DFT results

compound, symmetry, case, method, remark, result
CsTaOBrCl3, P1, -, PBEsol, -, heat of formation -1.9 eV per atom
TiWNbC3, P3m1, -, HSE06, -, calculated bandgap 0.0 eV
Ag2ZnSnS3Te, Cm, -, r2SCAN, -, electron effective mass m* 0.11 m0
LaAuGa6, P4/mmm, -, r2SCAN, -, V/N 20 Å3/atom
TaCo3S4, P-43m, -, PBEsol, "not the ground state; doubtful: the run may have ended in a false, metastable or unconverged electronic or spin state", N(E) within ~0.2 eV of EF 0.930 states/eV per atom; spin polarization P close to the Fermi level -46.70 %; shear modulus (VRH average) 22.53 GPa; E_Hill 55.68 GPa; C11 94.43 GPa; C12 5.43 GPa
In4GaAsSb4, R3m, -, PBEsol, "metallic, and in good metals electrons carry most of the heat; the lattice part leaves out scattering by electrons, so may be too high", "min. optical phonon freq. at Γ (imag. as negative) 25.67 cm^-1; mean κ_lat (T = 300 K) 8.497 W/mK; lattice thermal conductivity κ⊥ (normal to c) at 300 K 8.989 W/mK; isotopically pure lattice thermal conductivity κ_pure at 300 K, averaged over x, y and z 8.540 W/mK"
GaB2N2P, I-4m2, -, r2SCAN, -, calculated bandgap 1.2 eV
Cs2NaCdF6, Fm-3m, under biaxial strain of +2.4% in the (001) plane, r2SCAN, -, density ρ 4.681 g cm⁻³; ⟨dNN⟩ 2.365 Å; minimum first-shell coordination distance d_min of Cs 3.167 Å; maximum first-shell bond length around cesium 3.229 Å; lattice strain Δd/d0 of the (001) planes -1.685 %